DFT results

| crystal | space group | system | functional | remark | result |
|---|---|---|---|---|---|
| AlBO3 | C2/c, monoclinic | - | hybrid DFT (HSE06) | - | theoretical electronic band gap 8.58 eV |
| PdCd4 | I4/m | - | r²SCAN+rVV10 | - | ΔEf -0.21 eV/atom |
| RuSrSb | P4/nmm, tetragonal | - | r²SCAN+rVV10 | - | volume per atom 24.9 Å³ per atom |
| K5DyO4 | Pmmn | (101) surface | DFT (r2SCAN) | 4f levels left out | ionisation energy I at the semilocal level 2.79 eV; electron affinity χ from a semilocal functional 0.28 eV |
| Fe6GeB2 | Immm | - | DFT (r2SCAN) | - | ΔEf -0.09 eV/atom |
| V11S21 | R-3, rhombohedral | - | DFT (r2SCAN) | - | theoretical electronic band gap 0.00 eV |
| cubic ZrMgF6 | - | - | HSEsol | - | theoretical direct gap Eg^dir 9.29 eV; calculated density 3.05 g/cm3; decomposition energy (negative if stable) -18 meV/atom |
| Ba12Sr4Ca7Mo8O48B | P1, triclinic | - | hybrid DFT (HSE06) | - | theoretical electronic band gap 1.13 eV |
| Sn3Hg5La2 | Cmmm, orthorhombic | (010) face | the study of adsorption in HSE06+D4 (starting from r²SCAN's structures) | - | O adsorption energy (HSE06+D4) 0.96 eV |
| SnSm2Sb | R-3m, rhombohedral | (10-17) face | DFT (r2SCAN) | - | work function φ 3.57 eV |
| Ge9Se16F4 | P1, triclinic | - | r²SCAN+rVV10 | - | ΔEf -0.68 eV/atom |
| Hg2W8V4Ti | P2_1/c, monoclinic | - | DFT (r2SCAN) | - | ΔEf -0.07 eV/atom |